DFT results

RPBE predicts that diffusion of the interstitial O along the Σ5 (210)[001] symmetric tilt grain boundary in CsCl-type NiAl (remark: not checked against measurements) has a ΔE_seg (reference: same defect in bulk NiAl, negative = segregation favored) of -2.01 eV.